{"formula": "CaNi2Ga9", "sg": "P6/mmm", "xc": "GGA-PBE", "magnetization M [μ_B/atom]": 0.0}
{"formula": "La₈Mn₄O₁₇", "sg": "#5", "xc": "r²SCAN", "magnetization M [μ_B/atom]": 0.6}
{"formula": "ZrVN2", "sg": "P4/mmm", "case": "+2.25% uniaxial strain along [110]", "xc": "revTPSS", "magnetization M [μ_B/atom]": 0.4}
{"formula": "WMoCo6", "sg": "P-6m2", "case": "+5.4% shear strain between [1-100] and [0001]", "xc": "GGA-PBEsol", "magnetization M [μ_B/atom]": 0.2}